Calculated properties

formula  space group  case  method  result
Sc2AsTe  R-3m  Se_{Te} defect, substituted fraction x = 1/7  DFT-r2SCAN  substitutional energy -0.8 eV
Ti6AuAs2(10-10) slab  P-62m  t_film = 12.1 Å  DFT-PBEsol  surface energy per unit area 2.1 J m-2